DFT results

Task: estimate the PBE0@PBE result for a free-standing 2D crystal of GeP (germanium phosphide).
Answer: ionization potential 6.22 eV

Q: What does r²SCAN give for ordered Hf0.5Ti0.5O2 (space group Pc) (+0.75% uniaxial strain along [001])?
A: The lattice constant a is 4.824 Å, the lattice constant b is 5.316 Å, the lattice constant c is 5.033 Å, the density is 7.498 g/cm³, the mean distance to the nearest neighbour is 1.924 Å and the shortest distance from Hf to its first shell of neighbours is 2.045 Å.
Measurements on unstrained Hf0.5Ti0.5O2 (Pbcn) find a density of 7.21 g/cm³.

Q: What does GGA-PBE give for Ba4GaTaO8 (space group C2/m) (+1.2% uniaxial strain along [100]) (remark: doubtful)?
A: The hole mass (harmonic mean over directions) is 3.640 m_e.

Task: estimate the PBE+D3(BJ) result for WMo2S6 (space group Cm).
Answer: volume 17.2 Å³ per atom

Task: estimate the PET-MAD-S 1.6+D3(BJ) (machine-learned potential) result for AlB7N8 (space group Cm).
Answer: energy of formation -1.26 eV per atom

Q: What does PBE+D3(BJ) give for GeSi2O6 (space group C222) (+0.75% biaxial strain in the (001) plane)?
A: The volume is 14.8 Å³ per atom.

Q: What does GGA-PBE give for WMoN2 (space group P-3m1)?
A: The lattice constant a is 2.856 Å, the lattice constant c is 5.740 Å, the density is 12.61 g/cm³ and the mean distance to the nearest neighbour is 2.184 Å.

Task: estimate the GGA-PBEsol result for TaMo (space group Cmmm).
Answer: density of states within about 0.2 eV of the Fermi level 0.663 states/eV per atom, mean Fermi velocity 7.006 10⁵ m/s, shear modulus (Hill average) 86.32 GPa, Young's modulus (Hill average) 231.5 GPa, Poisson's ratio (Hill average) 0.341 and longitudinal speed of sound in a polycrystal 5.045 km/s

Q: What does GGA-PBE give for InI (space group Pm-3m)?
A: The computed smallest direct gap is 1.217 eV.

Q: What does MACE-MPA-0 (machine-learned potential) give for CaSrHf2O6 (space group Pmm2)?
A: The shear modulus (Hill average) is 57.55 GPa, the Young's modulus (Hill average) is 151.6 GPa, the Poisson's ratio (Hill average) is 0.317, the longitudinal speed of sound in a polycrystal is 5.620 km/s, the transverse speed of sound in a polycrystal is 2.910 km/s and the elastic Debye temperature is 400.6 K.

Q: What does MACE-MPA-0 (machine-learned potential) give for ordered Hf0.125Ti0.875Si (space group Pm) (+0.5% uniaxial strain along [010])?
A: The volume is 15.1 Å³ per atom.

Q: What does DFT-LDA give for ordered In0.75Ga0.25 (space group Cmmm) (at 1 GPa)?
A: The density of states within about 0.2 eV of the Fermi level is 0.416 states/eV per atom.

Task: estimate the GGA-PBE result for BaHf2O5 (space group C2/m) (+1.5% uniaxial strain along [010]).
Answer: computed band gap 3.30 eV

Q: What does PW91 give for cubic Laves phase CaIr2?
A: The density of states within about 0.2 eV of the Fermi level is 0.988 states/eV per atom.

Q: What does GGA-PBE give for ScGaO3 (space group R3c)?
A: The lattice constant a is 5.229 Å, the lattice constant c is 13.96 Å, the density is 4.902 g/cm³, the mean distance to the nearest neighbour is 1.980 Å, the shortest distance from Sc to its first shell of neighbours is 2.081 Å and the longest distance from Sc to its first shell of neighbours is 2.186 Å.

Task: estimate the GGA-PBEsol result for Fe3CoPt3Ni5 (space group Pmm2) (+1% biaxial strain in the (001) plane).
Answer: net moment 1.21 μB per atom